α-quartz SiO2, Nb_Si, total spin moment of 2 μB in the -1 charge state and 1 μB in the -2 charge state
functional: DD-r²SCAN
mass-weighted displacement ΔQ between charge states -1 and -2: 11.06 amu^½ Å
largest atom displacement on changing charge state, -1/-2: 1.45 Å

fluorine substituting for oxygen in amorphous InGaZnO4 generated with a cooling rate of 270 K/ps, O site with initial bond lengths O–Ga 1.88 and 1.91 Å, O–Zn 2.09 Å, O–In 2.28 Å, Fermi level at the CBM, chemical potentials from ½F2 and ½O2
functional: r2SCAN
remark: a learned potential made the glass; not checked against measurements; one site in one model; may include the glass's own relaxation
formation energy in charge state +1: -0.78 eV